Y2ScAlN4 (I-4, no. 82), oxygen on the nitrogen site (O(N)), dopant: O, 6.25% | TM (remark: doubtful) | total magnetic moment per cell: 0.366 μB | maximum local spin moment: 0.031 μB
Cu2SiS3 (Cmc21) | PET-MAD-S 1.6+D3(BJ) (machine-learned potential) | formation energy from the elements: -0.61 eV per atom